DFT results

With r2SCAN on r2SCAN+rVV10 geometries, we obtain for intact adsorbed WCl5 on bare Rh(111) (coverage 1.01 per nm²) (remark: includes a rearrangement of the slab; may be in another magnetic state; at best metastable, as a reacted form is lower) an electron work function (EWF) with adsorbate of 5.53 eV.
Calculations on intact adsorbed Al(NMe2)3 on Ir(111)-(2×2) with 0.25 ML of O in fcc sites (at a coverage of 0.98/nm²) with r2SCAN on r2SCAN+rVV10 geometries yield an electron work function (EWF) with adsorbate of 4.01 eV.